First-principles data

Within transition-state theory on rev-vdW-DF2//r2SCAN+rVV10, the etch step (*Si)2(*SiCl)Si• + HBr(g) → (*Si)2(*SiCl)SiBr + H(g) (the dangling bond taking Br from HBr) on Si(100)-(2×1):Cl with one Cl on each dimer atom (1.18 nm² surface cell) (remark: r2SCAN+rVV10 missed its lab check on barriers; semilocal DFT tends to lower or remove radicals' barriers) is found to have a log10 of the reaction rate per free site (s⁻¹) from the gas at 1 Torr and 25 °C of -1.2, a log10 of the reaction rate per free site (s⁻¹) from the gas at 1 Torr and 250 °C of 1.1, a log10 of the reaction rate per free site (s⁻¹) from the gas at 1 Torr and 600 °C of 2.4, a log10 of the first-order rate constant in s⁻¹ for reaction of the adsorbed reactant at 25 °C of 4.1, a log10 of the first-order rate constant in s⁻¹ for reaction of the adsorbed reactant at 250 °C of 8.0 and a log10 of the first-order rate constant in s⁻¹ for reaction of the adsorbed reactant at 600 °C of 10.1.
The reaction O-WF5* + H → O-WF4* + HF (ligand's removal by a hydrogen atom; following O-H* + WF6 → O-WF5* + HF; the grafted W is bonded to one O of the surface) on (101)-oriented alpha-cristobalite SiO2 with a silanol number of 4.9 OH/nm2 (all single silanols) (1.63 nm² supercell) was studied in transition-state theory on rev-vdW-DF2//r2SCAN+rVV10 (remark: not checked against measurements), where its log10 of the reaction rate per free site (s⁻¹) from the gas phase at 1 Torr and 100 °C equals 2.4, its log10 of the reaction rate per free site (s⁻¹) from the gas phase at 1 Torr and 200 °C equals 3.1, its log10 of the reaction rate per free site (s⁻¹) from the gas phase at 1 Torr and 300 °C equals 3.5 and its log10 of the reaction rate per free site (s⁻¹) from the gas phase at 1 Torr and 400 °C equals 3.9.